{"formula": "Ag3Li2Lu", "sg": "P-3m1", "xc": "AM05", "remark": "doubtful: it includes the strain energy of another functional's geometry", "excess enthalpy over a mechanical mixture of C2/m LuAg5 and C2/m LuLi5 [meV/atom]": -129.4}